Formula & System & Method & Remark & Result \\
\hline
hydroxylated (0001) surface of hexagonal La$_2$O$_3$ with 10.0 OH groups per nm² & surface O atom (bonded to H and 2 La, and to Hf of the adsorbate; level with the adsorbate-free surface's top heavy atom) beside the adsorbed product of the step O-Hf(NMe2)3* + H2O → O-Hf(NMe2)2(OH)* + HNMe2 (earlier: Hf(NMe2)4 binds at O-H and loses NMe2 as HNMe2), coverage 0.83 per nm² & r2SCAN+rVV10 & one of several forms of this termination; the surface is metastable, as it has a lower form; the product may have lower forms & bond length d(O-H) 0.96 angstrom; shortest O–La bond 2.55 angstrom; largest bonded O–La distance 2.57 angstrom; interatomic distance of the O-Hf bond (substrate to adsorbate) 2.21 angstrom \\
hydroxylated wurtzite ZnO(0001), with 5.6 bridging OH per nm² & surface O atom (bonded to H and 2 Zn; donating an H bond to O; 0.1 Å above the adsorbate-free surface's top heavy atom) beside the adsorbed product of the step O-In(NMe2)2* + H2O → O-In(NMe2)(OH)* + HNMe2 (earlier: In(NMe2)3 monomer binds at O-H and loses NMe2 as HNMe2), coverage 0.92 per nm² & r2SCAN+rVV10 & the slab has an unscreened polarization field; the product may have lower forms & bond length d(O-H) 0.99 angstrom; bond length d(O-Zn) 2.02 angstrom; r(H···O) as hydrogen-bond donor 1.86 angstrom \\